Calculations on an O atom (bonded to 1 In, 2 Ga and 1 Zn at 1.89 to 2.45 Å) in amorphous InGaZnO4 (cooled at 3 K/ps) (defect-free, quenched sample 4) with r2SCAN with semicore states (remark: such values missed their lab check; a learned potential made the glass) yield a quadrupole coupling C_Q of ¹⁷O of 3.11 MHz.